TaMo7 in Immm; PET-MAD-S 1.6 (machine-learned potential); arithmetic mean of the Voigt and Reuss shear moduli 97.60 GPa; VRH-averaged elastic modulus E 247.4 GPa; Poisson's ratio (Voigt–Reuss–Hill average) 0.267; polycrystalline longitudinal elastic wave velocity v_l 5.273 km/s; transverse wave speed c_T in a polycrystalline solid 2.972 km/s; elastic-constant Debye temperature T_D 390.5 K
AlCu₂Pt₂Co in Fmm2, 12 GPa; EV93; magnetic moment 0.2 Bohr magnetons per atom